compound	symmetry	theory	estimated ΔE$_{Stokes}$(Eu²⁺) [eV]	est. emission FWHM (Eu²⁺, 300 K) [meV]
Sr-åkermanite (Sr$_2$MgSi$_2$O$_7$)	P$\bar{4}$2$_1$m	an estimate of Eu²⁺'s light (r2SCAN+U ΔSCF and a learned potential's force constants)	0.33	236